Simulation summary

Formula, Space group, Functional, Remark, Reciprocal of the direction-averaged inverse hole effective mass [m0]
Li2TlNbO4, I-42m, r2SCAN, doubtful, 3.016
tetragonal Ge₂Sn₃ZnO₆, "P4mm, No. 99", rVV10, -, 1.342